formula & space group & theory & remark & average distance between W and its 2 nearest neighbours [angstrom] \\
\hline
WO₂Cl₂ & No. 26 & rev-vdW-DF2 & doubtful & 1.792 \\